1. NTa (P6̄2m), bound S–vacancy pair, with the vacancy on the Ta site,, most stable of the nonequivalent Ta vacancy sites, S with 1 Ta and 3 N neighbors: PBEsol on rescaled r2SCAN geometries (remark: not checked against measurements; the small cell strains the interstitial, raising its energy; includes the vacancy's move to another kind of site) binding energy of interstitial S to the vacancy (positive if they attract, without zero-point energy) 2.64 eV, binding energy of interstitial S to the vacancy (positive if they attract, with zero-point energy from r2SCAN) 2.69 eV